First-principles data

r2SCAN run on Mo₆GaGe (Pm-3, #200), (221) surface plane finished: work function = 4.15 eV
r2SCAN run on rock-salt BaO, no spin finished: volume = 21.3 Å³ per atom
G₀W₀@r2SCAN run on (NO₂)AsF₆ (C2/m, #12), start: r²SCAN finished: least direct gap by G0W0 from r2SCAN = 9.64 eV, excess of the least direct gap over the band gap by G0W0 from r2SCAN = 0.05 eV
r2SCAN run on Co4Ni3 (P63/m), interstitial O finished: binding energy of one added O atom = 0.12 eV, volume that one added O atom takes up = 10.3 Å³, change of the cell's net moment with one O atom added = 0.69 μB
HSE06 run on Hg2SnSiP4 (I-4) finished: calculated least direct gap = 1.25 eV
r2SCAN run on ErAgGe (P-62m), (11-21) surface finished: adsorption energy of H2O by r2SCAN = -1.20 eV, adsorption energy of NH3 by r2SCAN = -1.31 eV, adsorption energy of H2O less that of NH3 by r2SCAN = 0.109 eV
r2SCAN+rVV10 run on InSnTe (R-3m) finished: calculated band gap = 0.09 eV
r2SCAN run on Nb5Si3 (I4/mcm), (111) surface finished: surface energy = 2.69 J/m²
HSE06+D3 run on AgIn₃Sb₂Te₂ (P-4m2, #115) finished: volume = 32.9 Å³ per atom
RPBE run on Ag2HgGeTe4 (I-4), (101) surface (remark: relaxed again to a volume 8% larger than its try's) finished: adsorption energy of H by RPBE = 0.59 eV
r2SCAN run on orthorhombic GdAlO₃, (120) surface plane finished: surface energy = 1.73 J/m²
the study of doping limits (r2SCAN, against HSE06's band edges) run on PrOS (Cmce, #64) finished: n-type doping limit below the conduction-band bottom = 0.67 eV, p-type doping limit above the valence-band top = -0.85 eV
r2SCAN run on Fe3Ni4 (I4/mmm) finished: volume = 11.2 Å³ per atom
r2SCAN run on TbMn₂Ge₂ (I4/mmm, #139), (001) surface plane finished: surface energy = 1.25 J/m²
r2SCAN run on MnSn4Se5 (I4) finished: largest atomic moment = 4.39 μB, magnetisation = 0.00 T, lead of parallel spins over the best other order = -13 meV per magnetic atom
r2SCAN+rVV10 run on Sb₂O₂(SeO₃) (Aem2, #39) finished: density = 5.63 g/cm³, energy above competing phases = 127 meV/atom, cohesive energy = 4.01 eV/atom
r2SCAN run on AgAl₂ (I4/mcm, #140) finished: density = 5.16 g/cm³, energy above competing phases = 125 meV/atom, cohesive energy = 3.25 eV/atom, states at Fermi level = 0.33 per eV per atom
r2SCAN run on LaFe₉Ga₄C (I4/mcm, #140) finished: elongation of the equilibrium shape = 1, flatness of the equilibrium shape = 1.16, mean surface energy of the equilibrium shape = 1.86 J/m², formation energy of a 5 nm particle = 0.017 eV per atom, sphericity of the equilibrium shape = 0.98
r2SCAN run on TaRuSi (Ima2, #46), neutral Ta vacancy defect (VTa) finished: change of the net moment by a vacancy = 0.00 μB
r2SCAN+rVV10 run on AgSn₂Se₃ (C2/m, #12), (33-1) surface plane finished: surface energy = 0.43 J/m²
r2SCAN+rVV10 run on Sc₃Sb₂Se (P-3m1, #164) finished: shear modulus = 48 GPa, Young's modulus = 118 GPa
r2SCAN run on chalcopyrite CdSiAs₂ finished: density = 5.04 g/cm³, energy above competing phases = -48 meV/atom, cohesive energy = 3.07 eV/atom [expt.: density 5.12 g/cm³ (chalcopyrite, from lattice constants)]
r2SCAN+rVV10 run on Co₈Pt (Cmcm, #63), (001) surface plane finished: work function = 5.03 eV
r2SCAN run on IrSi29N40 (P1) finished: volume = 10.5 Å³ per atom